According to GGA-PBEsol, PbGeSeTe (R3m) has a B_0 of 43 GPa.
At the SevenNet-0 (machine-learned potential) level, orthorhombic Ca2GeO4 (Pbam) (remark: without LO-TO splitting) shows a highest optical phonon frequency at Γ of 650 1/cm.
At the GGA-PBEsol level, monoclinic In2Ir2B (C2/m) shows a computed E_g of 0.00 eV.
According to MACE-MPA-0 (machine-learned potential), NbVO5 (Ama2) (+1.2% biaxial strain in the (001) plane) has a strain energy per atom of 0.849 meV/atom and a mean in-plane normal stress in the tension-positive convention of 0.526 GPa.
According to MACE-MPA-0 (machine-learned potential), MoSi2-type Au2Al (I4/mmm) (+1% biaxial strain in the (001) plane, other dimensions held) has a minimum optical phonon frequency ω_min at the Γ point (imaginary modes negative) of 79.25 1/cm.
According to PET-OMAD-S (machine-learned potential), orthorhombic Al7Ir (Cmmm) has a mean atomic volume of 15.0 Å³/atom.
According to GGA-PBEsol, hexagonal NbKS2 (P63/mmc) (remark: without LO-TO splitting) has a highest optical phonon frequency at Γ of 415 1/cm.
At the GGA-PBEsol level, tetragonal Cd2Au3 (I4/mmm) (remark: doubtful: it relaxed to a cell whose proportions differ from the given one's by over 8%) shows a minimum optical phonon frequency ω_min at the Γ point (imaginary modes negative) of 50.62 1/cm.
At the GGA-PBEsol level, tetragonal PbHfO4 (P-421m) shows a mean atomic volume of 13.3 Å³/atom.
At the GGA-PBEsol level, rhombohedral RhV3Hf2 (R-3m) shows a B_0 of 187 GPa.
At the MACE-MPA-0 (machine-learned potential) level, tetragonal ordered Ga2Si0.5Ge0.5S (I-4) shows a polycrystalline transverse sound velocity of 2.470 km/s and a Debye temperature Θ_D from the average sound velocity of 292.5 K.
At the r2SCAN meta-GGA level, tetragonal SrN2 (I4/mmm) shows a phonon-limited in-plane resistivity ρ_ab at room temperature of 17.59 μΩ cm, a phonon-limited resistivity along the c axis at room temperature of 9.188 μΩ cm, an electron-phonon coupling strength λ of 0.310 and an electron mean free path at room temperature of 9.354 nm.